Ag2Cu7(1 1 0) (Immm, No. 71), 8.4-Å-thick slab | r2SCAN-L | density of states within about 0.2 eV of the Fermi level: 0.290 states/eV per atom
MoSi2-type AlAu2(1 0 1), 6.2-Å-thick slab | MS0 | density of states within about 0.2 eV of the Fermi level: 0.353 states/eV per atom
Ni3Ta2 (P4/nmm, No. 129) | HSE06 | density of states within about 0.2 eV of the Fermi level: 0.327 states/eV per atom
CuNiSr2, (10-10)-oriented film, around 7 Å in thickness, indices relative to the ordered structure's axes | PBEsol (remark: doubtful) | density of states within about 0.2 eV of the Fermi level: 0.784 states/eV per atom
B2CrW(1 0 0) (I41md, No. 109), 4.5-Å-thick slab | r2SCAN (remark: doubtful) | density of states within about 0.2 eV of the Fermi level: 0.523 states/eV per atom | spin polarisation near the Fermi level: 4.26 % | largest spin moment on one atom: 1.933 μB
CoPdP (P4/nmm), (100) surface, 8.9 Å film | TM | density of states within about 0.2 eV of the Fermi level: 0.538 states/eV per atom
Au5Pd4 (I4/mmm, No. 139) | HSE06 | density of states within about 0.2 eV of the Fermi level: 0.271 states/eV per atom
TaNb2C2 (R-3m), (11-20) surface, 7.8 Å film | HSE06 | density of states within about 0.2 eV of the Fermi level: 0.480 states/eV per atom
Co2Fe(1 1 0) (C2/m, No. 12), 10.2-Å-thick slab | r2SCAN | density of states within about 0.2 eV of the Fermi level: 0.681 states/eV per atom | largest spin moment on one atom: 3.176 μB
Ag3Ti2(1 0 0) (P4/nmm, No. 129), 10.0-Å-thick slab | PBEsol | density of states within about 0.2 eV of the Fermi level: 0.893 states/eV per atom | spin polarisation near the Fermi level: 1.71 % | largest spin moment on one atom: 1.207 μB
Al2BaMgSi (Imm2, No. 44) | HISS | density of states within about 0.2 eV of the Fermi level: 0.198 states/eV per atom
corundum-type O3V2(10-11) (R-3c, No. 167), 7.9-Å-thick slab | BEEF-vdW | density of states within about 0.2 eV of the Fermi level: 0.460 states/eV per atom | spin polarisation near the Fermi level: 52.91 % | largest spin moment on one atom: 2.010 μB
Mg4SnSb (P4/mmm), (101) surface, 3.9 Å film | r2SCAN | density of states within about 0.2 eV of the Fermi level: 0.454 states/eV per atom
LaNbOP(1 0 0) (P4/nmm, No. 129), 8.0-Å-thick slab | PBEsol | density of states within about 0.2 eV of the Fermi level: 0.594 states/eV per atom
AlCuPt(1 1 0) (F-43m, No. 216), 10.2-Å-thick slab | r2SCAN+SOC | density of states within about 0.2 eV of the Fermi level: 0.364 states/eV per atom
Al3Ir(0001) (P63/mmc, No. 194), 3.9-Å-thick slab | r2SCAN | density of states within about 0.2 eV of the Fermi level: 1.453 states/eV per atom